{"formula": "Mg2Zn2HfSnO8", "sg": "C2/m, monoclinic", "xc": "r²SCAN", "density [g/cm3]": 6.208, "mean distance to the closest neighbouring atom [Å]": 2.017, "a-axis length [Å]": 10.63, "lattice constant b [Å]": 6.020, "lattice parameter c [Å]": 6.236, "lattice parameter β (conventional cell) [°]": 125.9}
{"formula": "L12 Fe3Ge", "case": "biaxially strained by +0.8% in the (001) plane", "xc": "r²SCAN", "density [g/cm3]": 8.051, "mean distance to the closest neighbouring atom [Å]": 2.589, "minimum first-shell coordination distance d_min of Fe [Å]": 2.589, "longest Fe–neighbour distance in the first coordination sphere [Å]": 2.613, "strain perpendicular to the (001) plane [%]": -1.041}
{"formula": "TiTa2Al2", "sg": "P4/mbm, tetragonal", "xc": "r²SCAN", "density [g/cm3]": 9.189, "mean distance to the closest neighbouring atom [Å]": 2.596, "a-axis length [Å]": 6.969, "lattice parameter c [Å]": 3.451, "mean Ta-site bond distance (CN = 6) [Å]": 2.692}
{"formula": "Rb2LuGaCl6", "sg": "R-3, rhombohedral", "xc": "GGA-PBEsol", "density [g/cm3]": 3.439, "mean distance to the closest neighbouring atom [Å]": 2.741, "a-axis length [Å]": 7.691, "lattice parameter c [Å]": 17.77, "average distance from Cl to its 2 nearest neighbors [Å]": 2.734}